Simulation summary

1. bare AlN(000-1)-2×2 surface with Al adatoms, neutral Sc atom on Al's site, A = 1.00 nm² per surface cell: RPBE//r2SCAN+rVV10 (remark: r2SCAN+rVV10 missed its lab check) segregation energy from layer 6 to the adatom position, negative if favored -1.99 eV, segregation energy from the sixth atomic layer to the second atomic layer, negative if favourable -1.34 eV, E(layer 4) − E(layer 6) -0.03 eV
2. vapor-phase conversion of MoI4 and SiCl3 into MoI3 and SiCl3I by an abstraction mechanism: CCSD(T)//ωB97X-D3(BJ) (remark: the same calculation in ωB97M-V missed its lab check on transition metals' reaction enthalpies) reaction enthalpy ΔH_r (298 K) -83.1 kJ mol⁻¹
3. Ru (ruthenium metal) (P63/mmc, hexagonal), molybdenum atoms randomly occupying ruthenium lattice sites, c = 12.0/100 per lattice site: PBEsol density ρ 12.4 g/cm³, volume change relative to the perfect crystal with the same number of lattice sites (uncertainty at least 0.5 percentage points) 1.7 %
4. OSG network (SiCOH) of composition Si30C10O55H30 with a third as many CH3 groups as silicon atoms, reaction Si-CH3 + CH3OH → Si-OCH3 + CH4 of one molecule with one Si-CH3 bond, attack at the Si of one SiO3C1 unit, 1.83 Å bond picked for low saddle-point energy, leaving C attached to 3 H and 1 Si at 108°, 112° and 113° to this bond: transition-state theory on r2SCAN+rVV10 (remark: not checked against measurements; the glass is a bond-switching model; no tunnelling or back reaction) log10 of the frequency factor in s⁻¹ at 25 °C, zero-point term included 13.7, log10 of the reaction rate constant k in s⁻¹ at 400 °C, starting from the molecular precursor state beside the bond -1.4, log10 per-bond rate (s⁻¹, equilibrated with 1 bar of gas, 400 °C) -5.3, log10 of the frequency factor in s⁻¹ at 400 °C, zero-point term included 12.5, log10 of the reaction rate constant k in s⁻¹ at 900 °C, starting from the molecular precursor state beside the bond 4.2, log10 per-bond rate (s⁻¹, equilibrated with 1 bar of gas, 900 °C) -0.8
5. gaseous TeCl(NHMe), name: chloro(methylamido)tellurium: G0W0@ωB97X-D3(BJ)//ωB97X-D3(BJ) (remark: not checked against measurements) ionisation energy of occupied level 8, counted from the highest, degenerate levels grouped 15.4 eV, ionisation energy of occupied level 9, counted from the highest, degenerate levels grouped 16.5 eV, ionisation energy of occupied level 10, counted from the highest, degenerate levels grouped 19.6 eV, ionisation energy of occupied level 11, counted from the highest, degenerate levels grouped 22.3 eV, ionisation energy of occupied level 12, counted from the highest, degenerate levels grouped 24.7 eV, ionisation energy of occupied level 13, counted from the highest, degenerate levels grouped 27.9 eV
6. h-BN-like AlN with 6.25% Si and 2.08% compensating vacancies on the cation sublattice, constrained to be planar, Al44Si3N48 SQS supercell, one configuration, coherent with wurtzite (0001) at +1% biaxial strain: LDA (remark: not checked against measurements) a-axis lattice parameter 3.111 angstrom, unit-cell parameter c 4.313 angstrom
7. reaction Hdmap* → dmap* + H* on Al-terminated Ni2Al3(10-11), Hdmap: 1-dimethylamino-2-propanol, dmap: 1-dimethylamino-2-propoxide: harmonic transition-state theory on RPBE//rev-vdW-DF2 base-10 logarithm of the forward reaction rate constant in s⁻¹ at 200 °C 11.6, base-10 logarithm of the forward reaction rate constant in s⁻¹ at 300 °C 11.8, base-10 logarithm of the forward reaction rate constant in s⁻¹ at 400 °C 12.0, common logarithm of the rate constant of the back reaction in s⁻¹ per site, at 300 °C and unit coverages -3.2, log10 of the reactive uptake coefficient per gas-surface collision at T = 300 °C -6.0
8. ordered Hf0.5Zr0.5O2 (Pc, monoclinic), C_O–H_i, on the O sublattice with 2 Hf and 1 Zr neighbours, average bond length 2.11 Å, total magnetization 1 μB for q = 0 and 0 μB for q = -1, in a metastable structure at q = -1: DD-r2SCAN (remark: one charge is never the lowest (negative U); such values missed their lab check) emission FWHM at 0 K for electron capture in charge state 0 0.52 eV
9. clean Ti(0001), ordered monolayer of the phosphonic acid C4H11O3P (R-PO(OH)2 → RPO3H* + ½ H2, R = butyl), 3.85 molecules/nm², 2 per cell: rev-vdW-DF2 (remark: this kind of calculation missed its lab check; r2SCAN+rVV10's magnetism here may be an artefact; without spin, though the layer may be magnetic) monolayer thickness d between the uppermost atoms of the uncoated substrate and of the molecules, neglecting H 6.9 angstrom
10. first transition state in the aqueous cleavage of the Ge-O bond of Ge(GeH3)2(OH)-OGeH3 (a cluster model of germanium's native oxide) by H3PO4, 3 further explicit waters, etchant at 1 mol/L, associative path; at this point: Ge-O forms and H transfer: B3LYP-D4/C-PCM Ge–O distance to the leaving group 1.840 angstrom, magnitude of the imaginary vibrational frequency 571 cm-1, incipient Ge–O bond length 2.507 angstrom, angle between the incoming and leaving groups at the reaction center 86 °
11. 4H-silicon carbide, P_C–C_i, at the h site of C, total magnetic moment 1 μ_B for q = 0 and 0 μ_B for q = -1: HISS (remark: such values missed their lab check) emission FWHM at 0 K for electron capture in charge state 0 0.37 eV, emission FWHM at 0 K for hole capture in charge state -1 0.44 eV
12. ordered Mg0.5Zn0.5O (Pmc21, orthorhombic), Au_i center, ordered alloy: DD-RSH-CAM nearest-neighbor Au-O distance (charge state +3) 1.94 angstrom, nearest-neighbor Au-O distance (charge state +2) 1.95 angstrom, nearest-neighbor Au-O distance (charge state +1) 1.96 angstrom
13. α-cristobalite SiO2(101) with 4.9 Q³ silanols/nm², adsorbed product of the step O-Mo(NMe2)3* + H2O → O-Mo(NMe2)2(OH)* + HNMe2 (earlier: Mo(NMe2)4 binds at O-H and loses NMe2 as HNMe2), surface concentration Γ = 0.61 nm⁻²: r2SCAN on r2SCAN+rVV10 geometries (remark: not fully relaxed in its magnetic state; the product may have lower forms) ΔE_vac (adsorbate-covered minus adsorbate-free surface) -0.70 eV
14. Ca-doped wurtzite Zn0.67Mg0.33O with Ca on 16.7% of cation sites, zero stress, one Zn24Mg16Ca8O48 special quasirandom structure (SQS), single-domain: PBEsol (remark: the same calculation in r2SCAN+rVV10 missed its lab check) d33 piezoelectric coefficient 33.4 pm/V, d31 piezoelectric coefficient -13.7 pm/V, d15 piezoelectric coefficient -10.5 pm/V, piezoelectric strain coefficient d33,f of a laterally clamped film, along c 13.17 pm/V
15. amorphous HfSiO4, reaction Hf-O + CH3OH → Hf-OCH3 + H-O of one molecule with one Hf-O bond, at one 2 Å bond picked for a low transition state, with the attacked Hf bonded to 6 O, and the leaving O to 1 Si and 1 Hf at an angle of 164° to the bond: transition-state theory on r2SCAN+rVV10 (remark: not checked against measurements; a learned potential made the glass; other bonds change too; may be several orders of magnitude too high; the search is unsure in glasses with a metal; no tunnelling or back reaction) log10 per-bond rate (s⁻¹, equilibrated with 1 bar of gas, 25 °C) 8.9
16. monoclinic hafnia, Zr_Hf–N_i, charge +1, atom: O with 1 N at 1.46 Å, 2 Hf at 2.13 to 2.36 Å and 1 Zr at 2.23 Å, 1.5 Å from the defect: r2SCAN ΔSCF (remark: such values missed their lab check) O 1s core-level shift relative to the same site in the perfect crystal 2.40 eV, O 1s core-level binding energy shift relative to the average over O sites in the perfect crystal 2.16 eV, O 1s BE shift due to initial-state effects, relative to the same lattice site in the pristine bulk 2.43 eV, final-state contribution to the O 1s core-level shift relative to the same site in the perfect crystal -0.03 eV
17. clean Cu(111), N atom (in C2H6N; bonded to 2 C, and to 2 Cu of the surface; one of 2 alike) of the adsorbed product of the step Ti(NMe2)3* → Ti(NMe2)2* + NMe2* (earlier: Ti(NMe2)4 dissociates at its bond to NMe2), surface concentration Γ = 1.14 nm⁻²: RPBE ΔSCF on r2SCAN+rVV10 geometries (remark: not checked against measurements; the product may have lower forms) N 1s BE shift vs. N bonded to 2 C and Ti in Ti(NMe2)4(g) (adsorbate-free surface WF added) -0.35 eV
18. gas-phase ligand exchange Mo((CH3)3CN)2(N(CH3)2)2 + AlH3 → MoH((CH3)3CN)2(N(CH3)2) + AlH2(N(CH3)2): ωB97X-D3(BJ) Δ_rS(298 K, 1 bar) 13.7 J/(mol K), zero-point vibrational energy contribution to the heat of reaction 9.2 kJ mol⁻¹
19. H-Ge(100) surface (2×1, 1 H on each dimer atom), etch step (*Ge)2(*GeH)Ge• + C2F6(g) → (*Ge)2(*GeH)GeF + CF3(CF2)(g) (the dangling bond taking F from C2F6), simulation cell of 1.28 nm²: HSE06-D3(BJ)//r2SCAN+rVV10 (remark: this method missed its lab check on barriers; semilocal DFT tends to lower or remove radicals' barriers) energy barrier from the adsorbed reactants to the transition state 1.54 eV, transition-state energy relative to the separated reactants 1.34 eV, energy barrier for the back reaction from the adsorbed product complex 1.01 eV, largest forward energy span between any two states of the reaction profile, including desorption 1.54 eV
20. In-Zn-O in the amorphous phase (In:Zn at. ratio 2:1), O atom (bonded to 3 In; 3.30 Å from the defect) at an O vacancy holding one H (charge -1; as H on metal; the missing O was bonded to 3 In; nearest metals In at 1.8 Å, In at 2.1 Å, In at 2.7 Å, In at 3.5 Å and In at 3.6 Å): r²SCAN (remark: such values missed their lab check; a learned potential made the glass; it may ionize in a larger cell; metals trap two of the electrons, and in HSE06 such forms are almost never as stable as charge +1) ¹⁷O quadrupole coupling C_Q (eQV_zz/h) 5.86 MHz, quadrupolar asymmetry parameter η_Q 0.64
21. θ-CuAl2(101), Al/Cu-terminated, covered by an atomic F adlayer, in-plane cell area 1.41 nm²: rev-vdW-DF2 (remark: the surface itself rearranges; at best metastable in rev-vdW-DF2; lies above a mixture of thinner and denser layers in rev-vdW-DF2) work function Φ at 8.5 nm⁻² 5.54 eV, mean atoms-in-molecules (Bader) net charge per adsorbate at 8.5 per square nanometre -0.91 e
22. gaseous Hg2I4 in the saturated vapor over solid HgI2, layered I41/amd structure, 8 f.u. per primitive cell: PBE0-D4//rev-vdW-DF2 (remark: the same calculation in rev-vdW-DF2 missed its lab check on differences between like compounds; melting and decomposition are ignored) gas-phase mole fraction at the 1 Torr saturation temperature 3.8e-05
23. GaP:C (F-43m, N_C = 3.9×10²⁰ cm⁻³, 1.56% of P sites), neutral dopants on a regular lattice, r2SCAN cell of the dopant-free crystal, SOC off: r²SCAN (remark: not checked against measurements) zone-folding-corrected Fermi velocity ratio v_F(doped)/v_F(undoped band) 0.98, Bloch spectral weight of the unfolded band at the Fermi level E_F 99 %, C contribution to the band at the Fermi level 1.3 %, wavefunction weight of the undoped band on the replaced atom at k_F 1.1 %
24. Si(100)-(2×1), with one Cl on each dimer atom, surface Cl atom (bonded to Ta of the adsorbate; 2.2 Å above the adsorbate-free surface's top heavy atom) beside reacted TaF5 (turned into ClF5Ta (with Cl from the slab, on Si)), coverage 0.85 per nm²: r2SCAN on r2SCAN+rVV10 geometries (remark: other products may be lower) Q_Bader of Cl (ground state) -0.55 e, QTAIM charge of Cl in the presence of the core hole, including the hole's charge 0.13 e